Computed values

[DFT (PBEsol)] FePSe (#14), uniaxially strained by -0.75% along [001]: elastic strain energy = 0.931 meV per atom, longitudinal stress in uniaxial tension (+) or compression (−) = -2.660 GPa
[EAM (force field)] AlCu₂Ag (#6), uniaxially strained by +1.2% along [010]: elastic strain energy = 0.557 meV per atom, longitudinal stress in uniaxial tension (+) or compression (−) = 0.992 GPa